DFT results

We ran r2SCAN on HSE06 geometries on an O vacancy (VO) in rutile SnO2 in No. 136 (charge +1, spin 1/2, about C2v symmetry, nucleus: Sn with 5 O at 1.98 to 2.04 Å, 3.98 Å from the atom with the most spin) (remark: the isotropic part lacks core polarization) and found that its ¹¹⁹Sn isotropic hyperfine parameter is -1137 MHz and its anisotropic part (A∥ − a)/2 of the ¹¹⁹Sn hyperfine interaction is -29.5 MHz.